formula	symmetry	system	method	result
Ac2SnTe	I4_1/amd, #141	-	DFT-r2SCAN	magnetization M 0.00 μB per atom
Zr2CN	R-3m, #166	(10-14) face, sites: 1	RPA, on RPBE's structures	adsorption energy of OH in the random phase approximation -0.86 eV